Calculated properties

[HSE06-D3(BJ)//r2SCAN+rVV10 with a ωB97M-V cluster correction] OH-terminated α-cristobalite SiO₂(101) with 4.9 OH nm⁻² as single silanols, reaction O-SiCl3* + H2 → O-SiHCl2* + HCl (co-reactant's ligand exchange; following O-H* + SiCl4 → O-SiCl3* + HCl; the grafted Si is bonded to one O of the surface), 1.63 nm² cell (remark: r2SCAN+rVV10 missed its lab check on barriers): activation barrier (from the adsorbed state) = 2.39 eV, transition-state energy (relative to the separated reactants) = 2.31 eV, reverse barrier (from the adsorbed products) = 1.66 eV, overall barrier (largest rise from any state to a later one, desorption included) = 2.39 eV